{"compound": "reaction Mo(C6H6)* → Mo(cyclo[CCHCHCHCHCH])* + H* on Mo(111)", "method": "harmonic transition-state theory on RPBE//rev-vdW-DF2", "log10 k_fwd (s⁻¹) at 200 °C": 0.9, "log10 k_fwd (s⁻¹) at 300 °C": 2.9, "log10 k_fwd (s⁻¹) at 400 °C": 4.3, "common logarithm of the rate constant of the back reaction in s⁻¹ per site, at 300 °C and unit coverages": 4.2}
{"compound": "gas-phase dissociative electron attachment e⁻ + Si(NMe2)3(OH) → Si(NMe2)3⁻ + OH", "method": "ωB97M-V//ωB97X-D3(BJ)", "remark": "not checked against measurements", "thermochemical threshold at 0 K [eV]": 4.66}
{"compound": "a-InGaZnO4 (low density, 5.53 g/cc)", "system": "O atom (neighbours Ga at 1.80 Å (which has 3 O), Ga at 1.96 Å (4 O), Zn at 2.13 Å (5 O); 2.98 Å from the defect) at an O vacancy holding one H (charge -1; as H on metal; the missing O was bonded to 2 In, 1 Ga and 1 Zn; nearest metals Zn at 1.9 Å, Ga at 2.0 Å, In at 2.6 Å, In at 2.8 Å and Ga at 3.2 Å)", "method": "r2SCAN meta-GGA", "remark": "not checked against measurements; a learned potential made the glass; metals trap two of the electrons, and in HSE06 such forms are almost never as stable as charge +1; without the cell's charged background, about 0.2 eV higher per unit of positive charge; with the core hole its sign may differ", "initial-state contribution to the O 1s binding energy shift from the average over O atoms in the defect-free film [eV]": -0.09, "O 1s binding energy shift without final-state effects, relative to the same atom in the absence of the defect [eV]": -0.94}
{"compound": "wurtzite GaN doped with 50% Sc on the cation sites", "system": "fully relaxed, single Ga24Sc24N48 SQS, single domain", "method": "DFT (PBEsol)", "remark": "the same calculation in r2SCAN+rVV10 missed its lab check", "piezoelectric strain coefficient d33 [pm/V]": 51.9, "piezoelectric strain coefficient d31 [pm/V]": -17.9, "piezoelectric strain coefficient d15 [pm/V]": -2.5, "substrate-clamped piezoelectric response d33,f along c [pm/V]": 19.64}
{"compound": "single gas-phase pair of neutral C and Rb atoms", "system": "lowest electronic state identified", "method": "scalar-relativistic r2SCAN", "highest occupied one-electron energy level at an internuclear separation of 0.9 Å [eV]": -3.93, "highest occupied one-electron energy level at an internuclear separation of 1 Å [eV]": -3.90, "highest occupied one-electron energy level at an internuclear separation of 1.1 Å [eV]": -3.87, "highest occupied one-electron energy level at an internuclear separation of 1.2 Å [eV]": -3.77, "highest occupied one-electron energy level at an internuclear separation of 1.3 Å [eV]": -3.60, "highest occupied one-electron energy level at an internuclear separation of 1.4 Å [eV]": -3.40}
{"compound": "otherwise clean Ge(001)-2×1, strained by +1.5% in its plane", "system": "reaction H* + H* → H2(g) (recombinative desorption) at neighbouring atoms of two dimers in one row (Ge-H and Ge-H), 2.64 nm² cell", "method": "transition-state theory on RPBE//r2SCAN+rVV10", "remark": "r2SCAN+rVV10 missed its lab check on barriers", "log10 of the rate coefficient for crossing the barrier, in s⁻¹, at 300 °C": 2.3, "log10 of the rate coefficient for crossing the barrier, in s⁻¹, at 400 °C": 3.9, "log10 of the rate coefficient for crossing the barrier, in s⁻¹, at 500 °C": 5.1}
{"compound": "monolayer WS2 capped with amorphous HfO2", "system": "O atom (bonded to 1 H at 0.96 Å and 3 Hf at 2.17 to 2.61 Å; 1.4 Å into the amorphous HfO2 from the interface) in a stack", "method": "HSE06 on HSE06+D3(BJ) geometries", "remark": "one small model of the interface", "ground-state intrinsic atomic orbital (IAO) charge on the oxygen atom [e]": -0.79}
{"compound": "Ru(0001) whose terrace holds 6.0 Cl atoms per nm²", "system": "etch step *RuCl3 + *Cl → RuCl4(g) (the Ru is an adatom, and takes Cl from the terrace), lateral cell area of 1.01 nm²", "method": "rev-vdW-DF2//r2SCAN+rVV10", "remark": "not checked against measurements", "forward activation energy [eV]": 0.00, "barrier for the reverse step, starting from the adsorbed products [eV]": 0.41}
{"compound": "a-In-Ga-Zn-O (In:Ga:Zn = 1:3:6) containing an O_i defect", "system": "at a site where it rests at charge 0 as a peroxide ion, with O bonded to Ga at 1.92 Å, Zn at 2.13 Å, Zn at 2.19 Å, and O bonded to Zn at 2.08 Å, Ga at 2.08 Å, Fermi level at the conduction band minimum, against ½O2", "method": "DD-PBE0", "remark": "a learned potential made the glass; not checked against measurements, and a related check on crystals missed; one site in one model", "energy required to form the defect in charge state 0 [eV]": 1.01}
{"compound": "freestanding HfO2 membrane with (-101) faces and 8 cation layers, derived from the monoclinic P21/c polymorph", "system": "zero adsorbate coverage", "method": "LDA on r2SCAN+rVV10 geometries", "remark": "not checked against measurements", "specific surface energy (mean of both faces) [J/m²]": 1.71, "total energy relative to the bulk m-phase (P21/c) [meV per cation]": 463.7, "vacuum-level difference ΔE_vac between the two sides (absolute value) [eV]": 0.01}
{"compound": "bare NiAl(110)", "system": "surface Ni atom (bonded to 6 Al and 4 Ni, and to Sn of the adsorbate; 0.1 Å below the adsorbate-free surface's top heavy atom) beside intact adsorbed Sn(NMe2)4, coverage 1.08 per nm²", "method": "r2SCAN ΔSCF on r2SCAN+rVV10 geometries", "remark": "its lab check passed, but had no case like this; partly dissociated, with a bond stretched by over 18%", "Ni 2p3/2 binding energy (referenced to the Fermi level, calibrated to one measured line) [eV]": 853.00, "ΔE_B(Ni 2p3/2) relative to the substrate line [eV]": 0.13, "initial-state contribution to the substrate-referenced nickel 2p3/2 binding-energy shift [eV]": 0.13, "final-state contribution to the Ni 2p3/2 core-level shift relative to the substrate peak [eV]": 0.00}
{"compound": "non-crystalline Cu80N20", "system": "prepared by melt quenching, static atoms", "method": "PBEsol + Kubo-Greenwood", "remark": "the same calculation in r2SCAN missed its lab check on glasses; some light atoms bonded to each other; partly a metal with trapped N2 molecules; its elements have begun to separate, so it may depend on the cell's size; not fully relaxed; a learned potential made the glass", "residual electrical resistivity ρ_res [uOhm cm]": 204}
{"compound": "single gas-phase pair of neutral P and W atoms", "system": "lowest electronic state identified", "method": "scalar-relativistic r2SCAN", "highest occupied one-electron energy level at an internuclear separation of 0.6 Å [eV]": -4.19, "highest occupied one-electron energy level at an internuclear separation of 0.7 Å [eV]": -4.10, "highest occupied one-electron energy level at an internuclear separation of 0.8 Å [eV]": -4.13, "highest occupied one-electron energy level at an internuclear separation of 0.9 Å [eV]": -4.28, "highest occupied one-electron energy level at an internuclear separation of 1 Å [eV]": -4.10, "highest occupied one-electron energy level at an internuclear separation of 1.1 Å [eV]": -4.16}
{"compound": "β-Si3N4", "space_group": "P63/m", "system": "interstitial Au, charge 0, spin 1/2, about C3h symmetry, nucleus: N with 3 Si at 1.75 to 1.77 Å, 2.54 Å from the atom with the most spin, mean of 3 alike", "method": "PBEsol on HSE06 geometries", "isotropic hyperfine parameter A_iso of ¹⁴N [MHz]": 9.06, "¹⁴N anisotropic hyperfine constant b (A∥ = a + 2b) [MHz]": 4.44, "¹⁴N quadrupole coupling constant e²qQ/h [MHz]": -1.60, "Voronoi spin population of the atom [electrons]": 0.086}
{"compound": "acid dissociation [Co(C2H7O7P2)(H2O)4]⁺ ⇌ [Co(C2H6O7P2)(H2O)4] + H⁺ in water", "system": "ligand, in any protonation state: 1-hydroxyethane-1,1-diphosphonate", "method": "r2SCAN-D4/SMD//B3LYP-D4 with no outer waters and a literature proton hydration energy", "remark": "the same calculation in ωB97M-V/SMD missed its lab check; the method's mean absolute error on like measurements is 4.0 log units", "−log K_a at 25 °C": -1.9}
{"compound": "magnesium oxide (MgO)", "system": "Zr substituting for Mg (ZrMg)", "method": "r2SCAN with HSE06 band edges", "remark": "such peaks were too low in GaN", "luminescence peak if a centre of charge +1 captures a hole radiatively [eV]": 3.62}
{"compound": "a-SiC:H with 42 at.% H (modeled as Si40C44H60)", "system": "reaction Si-H + H2 → Si-H + H2 of one molecule with one Si-H bond, at the bond with the most stable TS found", "method": "r2SCAN+rVV10", "remark": "barely checked against measurements; the glass is a bond-switching model; probably about 0.2 eV too low, to judge by coupled cluster on molecules", "energy barrier relative to the most stable pre-reaction complex at the bond [eV]": 2.29}
{"compound": "ferroelectric Pca2_1 HfO2(001) film sandwiched between C-terminated TaC(111) electrodes under short-circuit conditions", "system": "8 cation planes thick, rock-salt TaC strained to fit the film, single domain, polarization counted from cubic fluorite", "method": "PBEsol on r2SCAN+rVV10 geometries", "remark": "not checked against measurements; an electrode reconstructed; an interface reacted", "internal electric field along the film normal (positive along the polarization) [MV/cm]": 2.4}
{"compound": "YAG (Y3Al5O12)", "space_group": "Ia-3d", "system": "Ga on Y's site, with the pure elements as reservoirs", "method": "rev-vdW-DF2 with HSE06 band edges", "remark": "not checked against measurements", "E_form (E_F at midgap) [eV]": 6.29, "most stable charge state with the Fermi level at midgap [e]": 0.00}
{"compound": "amorphous In-Ga-Zn oxide (In:Ga:Zn = 3:1:1)", "system": "O atom (bonded to 2 In and 2 Zn at 2.00 to 2.21 Å), defect-free, quenched sample 4", "method": "r2SCAN with semicore states", "remark": "such values missed their lab check; a learned potential made the glass", "¹⁷O quadrupole coupling constant (C_Q) [MHz]": 2.40}
{"compound": "gaseous NbF2Cl", "system": "name: chlorodifluoroniobium", "method": "ωB97M-V//ωB97X-D3(BJ)", "remark": "the singlet is spin-contaminated, so the true gap may differ much", "triplet-to-singlet electronic energy change [eV]": 0.19}
{"compound": "gas-phase dissociative ionization e⁻ + GaMe2 → GaMe + CH3⁺ + 2 e⁻", "method": "ωB97M-V//ωB97X-D3(BJ)", "remark": "not checked against measurements", "thermochemical threshold at 0 K [eV]": 11.10}
{"compound": "[Ti(C6H4O2)(OH)3(H2O)]- in aqueous media", "system": "distorted octahedral, singlet, ligand bound by 2 phenolic O; ligand, in any protonation state: catecholate", "method": "ωB97M-V/SMD//B3LYP-D4 with no outer waters", "partial charge on Ti from IAO population analysis [e]": 1.46, "intrinsic atomic orbital charge on the catecholate ligand [e]": -1.21, "mean IAO charge of the hydroxo ligands [e]": -0.45, "net charge on the water ligand from IAO population analysis [e]": 0.11, "IAO charge on the most positive H [e]": 0.423}
{"compound": "bare (100) surface of TiN", "system": "ordered monolayer of the phosphonic acid C2H7O3P (R-PO(OH)2 → RPO3H* + ½ H2, R = ethyl), coverage 4.48 molecules nm⁻², 2 per surface cell", "method": "rev-vdW-DF2", "remark": "this kind of calculation missed its lab check; such changes were mostly too negative", "work function change upon coating [eV]": 0.39}
{"compound": "the reaction SiHBr* → SiH* + Br* on Si-terminated C49-TiSi2(021) (axes a < c < b)", "method": "optB88-vdW//rev-vdW-DF2", "remark": "the same calculation in rev-vdW-DF2 missed its lab check", "barrier height from the adsorbed reactant to the transition state [eV]": 0.16}
{"compound": "gas-phase dissociative electron attachment e⁻ + RhCp(CO)(CNMe) → RhCp(CO)⁻ + CNMe", "system": "CNMe: methyl isocyanide", "method": "ωB97M-V//ωB97X-D3(BJ)", "remark": "not checked against measurements", "thermochemical threshold at 0 K [eV]": 0.75}
{"compound": "monoclinic ZrO2", "space_group": "P2_1/c", "system": "F-vacancy pair (FO–VO), charge 0, spin 1/2, on the O site with 4 Zr at a mean 2.21 Å and the O site with 3 Zr at a mean 2.09 Å, about C1 symmetry, nucleus: Zr with 6 O at 2.04 to 2.31 Å, 3.33 Å from the atom with the most spin", "method": "HSE06 hybrid DFT", "remark": "hardly checked against measurements for such a metal; much of the isotropic part may be the PAW potential's error; the isotropic part is numerically unsure by about 3 MHz; the orbital term is left out, and may be large; the isotropic part lacks core polarization", "isotropic component of the ⁹¹Zr hyperfine tensor [MHz]": 7.04}
{"compound": "metal-insulator-metal stack (amorphous Al2O3, TaN(001) electrodes)", "system": "mean line of the regular N atoms inside the electrode in a stack", "method": "PBEsol ΔSCF on r2SCAN geometries", "remark": "one small model of the interface; the stack has a lower, rebuilt form", "N 1s binding energy relative to the Fermi level, calibrated to one measured line [eV]": 398.26}
{"compound": "regular Si-Si bond near the interface of SiO2 on relaxed Si0.25Ge0.75(001)", "system": "0.7 Å into the Si0.25Ge0.75 from interface 2, total charge 0, reaction: Si-Si + H2 → Si-H + H-Si", "method": "HISS", "remark": "one path at one site in one model; a route with other bond changes is lower; not checked against measurements", "activation energy of the forward reaction [eV]": 1.84, "activation energy of the reverse reaction [eV]": 2.23}
{"compound": "gaseous Mo(NMe2)3", "system": "name: tris(dimethylamido)molybdenum", "method": "ωB97M-V//ωB97X-D3(BJ)", "remark": "not checked against measurements", "first vertical ionization energy [eV]": 7.18, "EA_v [eV]": 0.10, "adiabatic electron affinity EA_ad [eV]": 0.24, "first VDE of the corresponding monoanion [eV]": 0.24}
{"compound": "cubic copper oxide (Cu2O)", "space_group": "Pn-3m", "system": "Cl in an interstitial position (Cl_i)", "method": "r2SCAN meta-GGA", "nearest-neighbour Cl–Cu distance, charge state 0 [Å]": 2.25, "nearest-neighbour Cl–Cu distance, charge state -1 [Å]": 2.40}
{"compound": "Mn at the coincidence interface of Cu(111) with N-terminated TiN(111)", "system": "one solute atom per 0.66 nm², matched at 4:3 surface cells, rotated by 30°, TiN strained by -2.4% and -2.4%", "method": "r2SCAN meta-GGA", "remark": "not checked against measurements; an idealized interface, with no sites tried inside the TiN", "minimum segregation energy over all sites, relative to a substitutional site in bulk Cu (negative if bound) [eV]": -0.72}